Simulation summary

## Ga2PAs [Pmn21], (100) surface, 3.9 Å film
r2SCAN meta-GGA results
electron affinity (EA): 3.7 eV

## Ga2SeS [P3m1], 2D sheet, 2 ML
HSE06@PBE results
theoretical lowest direct bandgap: 2.640 eV